[DFT (r2SCAN)] orthorhombic ZrCuSn (space group Pnma): K_0 = 122 GPa